Simulation summary

Crystal & Symmetry & Case & Theory & Remark & Result \\
\hline
diamond (carbon) & - & lattice vacancy complexed with substitutional Si, at the energy minimum of the migration path & r²SCAN & this method missed its lab check & lowest principal elastic dipole moment at charge -2 and EF = Ev (positive sign: defect expands the lattice) -24.4 eV; intermediate principal component of the defect elastic dipole in charge state -2, Fermi energy at the valence-band maximum, positive for a defect that expands the host 25.4 eV; highest principal component of the elastic dipole tensor, P_max (charge state -2, Fermi level at the valence band maximum, positive for expansion of the host) 25.4 eV \\
4H-silicon carbide & P6₃mc & Cl replacing C, ground-state configuration in each charge state & DD-r²SCAN & not checked against measurements & lowest principal elastic dipole moment at charge +2 and EF = Ev (positive sign: defect expands the lattice) 9.5 eV; intermediate principal component of the defect elastic dipole in charge state +2, Fermi energy at the valence-band maximum, positive for a defect that expands the host 18.6 eV; highest principal component of the elastic dipole tensor, P_max (charge state +2, Fermi level at the valence band maximum, positive for expansion of the host) 20.8 eV \\
gallium nitride & - & interstitial Pd, at the energy minimum of the migration path & HSE & a rival form or path lies close; the supercell may bias an open shell's anisotropy; not checked against measurements & lowest principal elastic dipole moment at charge +2 and EF = Ev (positive sign: defect expands the lattice) 20.3 eV; intermediate principal component of the defect elastic dipole in charge state +2, Fermi energy at the valence-band maximum, positive for a defect that expands the host 23.4 eV; highest principal component of the elastic dipole tensor, P_max (charge state +2, Fermi level at the valence band maximum, positive for expansion of the host) 25.0 eV \\
low quartz (silica) & - & C replacing O, ground-state configuration in each charge state & HSE & the supercell may bias an open shell's anisotropy; not checked against measurements & lowest principal elastic dipole moment at charge 0 (positive sign: defect expands the lattice) -0.4 eV; intermediate eigenvalue of the elastic dipole tensor in charge state 0 (positive for lattice expansion) 1.3 eV; maximum eigenvalue of the elastic dipole tensor Pij for q = 0 (positive = expansive) 6.8 eV \\
alpha-alumina & R3̄c & interstitial H complexed with Mg replacing Al, ground-state configuration in each charge state & HSE & the pair may not be bound; not checked against measurements & lowest principal elastic dipole moment at charge -2 and EF = Ev (positive sign: defect expands the lattice) -2.9 eV; intermediate principal component of the defect elastic dipole in charge state -2, Fermi energy at the valence-band maximum, positive for a defect that expands the host 26.3 eV; highest principal component of the elastic dipole tensor, P_max (charge state -2, Fermi level at the valence band maximum, positive for expansion of the host) 30.1 eV \\
silicon & - & substitutional Re, ground-state configuration in each charge state & DD-r²SCAN & - & lowest principal elastic dipole moment at charge 0 (positive sign: defect expands the lattice) 0.7 eV; intermediate eigenvalue of the elastic dipole tensor in charge state 0 (positive for lattice expansion) 0.7 eV; maximum eigenvalue of the elastic dipole tensor Pij for q = 0 (positive = expansive) 2.2 eV \\
rutile tin dioxide & P4₂/mnm & P replacing O, ground-state configuration in each charge state & r²SCAN & the same atoms are lower as another defect; a doubtful state; not checked against measurements & lowest principal elastic dipole moment at charge +3 and EF = Ev (positive sign: defect expands the lattice) 30.7 eV; intermediate principal component of the defect elastic dipole in charge state +3, Fermi energy at the valence-band maximum, positive for a defect that expands the host 31.9 eV; highest principal component of the elastic dipole tensor, P_max (charge state +3, Fermi level at the valence band maximum, positive for expansion of the host) 33.8 eV \\
beta-gallium oxide & - & Bi replacing Ga, ground-state configuration in each charge state & r²SCAN & the supercell may bias an open shell's anisotropy; not checked against measurements & lowest principal elastic dipole moment at charge +1 and EF = Ev (positive sign: defect expands the lattice) 13.8 eV; intermediate principal component of the defect elastic dipole in charge state +1, Fermi energy at the valence-band maximum, positive for a defect that expands the host 15.3 eV; highest principal component of the elastic dipole tensor, P_max (charge state +1, Fermi level at the valence band maximum, positive for expansion of the host) 18.3 eV \\
aluminum nitride & - & interstitial C, ground-state configuration in each charge state & HSE & not checked against measurements & lowest principal elastic dipole moment at charge +2 and EF = Ev (positive sign: defect expands the lattice) 8.5 eV; intermediate principal component of the defect elastic dipole in charge state +2, Fermi energy at the valence-band maximum, positive for a defect that expands the host 8.5 eV; highest principal component of the elastic dipole tensor, P_max (charge state +2, Fermi level at the valence band maximum, positive for expansion of the host) 30.6 eV \\
α-quartz germanium dioxide & P3₁21 & interstitial As, at the energy minimum of the migration path & GGA-PBEsol & a rival form or path lies close; not checked against measurements & lowest principal elastic dipole moment at charge +3 and EF = Ev (positive sign: defect expands the lattice) -0.3 eV; intermediate principal component of the defect elastic dipole in charge state +3, Fermi energy at the valence-band maximum, positive for a defect that expands the host 0.6 eV; highest principal component of the elastic dipole tensor, P_max (charge state +3, Fermi level at the valence band maximum, positive for expansion of the host) 8.2 eV \\
IGZO & P2/m & O vacancy complexed with an In vacancy, cation-ordered supercell, global-minimum configuration found per charge state & HSEsol & not checked against measurements & lowest principal elastic dipole moment at charge -1 and EF = Ev (positive sign: defect expands the lattice) -2.0 eV; intermediate principal component of the defect elastic dipole in charge state -1, Fermi energy at the valence-band maximum, positive for a defect that expands the host 4.0 eV; highest principal component of the elastic dipole tensor, P_max (charge state -1, Fermi level at the valence band maximum, positive for expansion of the host) 5.0 eV \\
zinc-blende GaP & F-43m & vacancy of Ga next to interstitial H, in its lowest form at each charge & DD-r²SCAN & not checked against measurements & lowest principal elastic dipole moment at charge 0 (positive sign: defect expands the lattice) -3.1 eV; intermediate eigenvalue of the elastic dipole tensor in charge state 0 (positive for lattice expansion) -3.1 eV; maximum eigenvalue of the elastic dipole tensor Pij for q = 0 (positive = expansive) 1.7 eV \\